C15 Pt2Sr, (311) facet | DFT-r2SCAN | γ_surf: 1.22 J m-2
Y2CuO2Cl3 (P21/m), (001) surface | r2SCAN+rVV10 | γ_surf: 0.14 J m-2
CsH2La2S2 (No. 166), (0001) facet | DFT-r2SCAN | γ_surf: 0.41 J m-2
intermetallic Cs2PdPt (No. 38), (001) facet | r2SCAN+rVV10 | γ_surf: 0.23 J m-2
MgPt2TiO4 (C2/m), (111) surface | DFT-r2SCAN | γ_surf: 0.95 J m-2
B2 HfRu, (210) facet | DFT-PBE | γ_surf: 2.52 J m-2
calcium scandium germanide CaScGe2 (No. 11), (001) facet | DFT-r2SCAN | γ_surf: 0.77 J m-2
intermetallic Sr2Ir (No. 140), (100) facet | DFT-PBE (remark: perhaps lowered by a distortion) | γ_surf: 0.41 J m-2
intermetallic La2In (No. 194), (11-20) facet | r2SCAN+rVV10 | γ_surf: 0.90 J m-2
ThSe (Fm-3m), (100) surface | DFT-r2SCAN | γ_surf: 0.75 J m-2
LiNb3O4 (P-4m2), (001) surface | DFT-r2SCAN | γ_surf: 1.28 J m-2
RbIn3Br4 (P-1), (010) surface | r2SCAN+rVV10 | γ_surf: 0.18 J m-2